[LDA] VNiSi [#194]: volume = 11.4 Å3/atom
[HISS] In2Ga2STe3 [P3m1]: computed energy gap = 1.23 eV
[TM] RuPt4 [#87]: N(E) within ~0.2 eV of E_F = 1.349 states/eV per atom
[HSE] LiCaZnF6 [P312] (remark: without LO-TO splitting): highest phonon wavenumber at q = 0 (without LO–TO splitting) = 450 cm⁻¹
[mBEEF] Ti2WCu6 [P6/mmm]: volume = 12.8 Å3/atom
[r²SCAN] HgSc2Se2Te2 [#5], +1.5% biaxial strain in the (001) plane: lattice parameter a = 8.809 Å, b lattice parameter = 12.40 Å, unit-cell edge length c = 6.099 Å, crystal density = 4.872 g/cm^3, nearest-neighbor distance averaged over all atoms = 2.665 Å, d_min(Te–first shell) = 2.799 Å
[LDA] H5NBr2 [#44], at 6 GPa (remark: without LO-TO splitting): highest phonon wavenumber at q = 0 (without LO–TO splitting) = 3143 cm⁻¹
[GGA-PBEsol] BaAl2S4 [I422]: elastic tensor component C33 = 107.4 GPa, elastic tensor component C44 = 21.41 GPa, ν (Hill average) = 0.257, v_L (polycrystal) = 4.595 km/s, transverse elastic wave velocity in the polycrystal = 2.628 km/s, Debye temperature derived from elastic moduli = 298.6 K
[HISS] Cu3Ir4Si2 [P-3m1]: computed energy gap = 0.00 eV
[HSE] La2ScSnN [P4/mmm]: computed energy gap = 0.00 eV
[PBEsol+D3(BJ)] IO2F [#9], +3% biaxial strain in the (010) plane, other dimensions held (remark: doubtful: this method may have relaxed the cell to another structure than the given one): lowest Γ-point phonon frequency excluding acoustic modes (imaginary reported as negative) = 69.19 cm⁻¹
[HSE] BaZnO2 [#63]: computed direct gap E_g,dir = 3.849 eV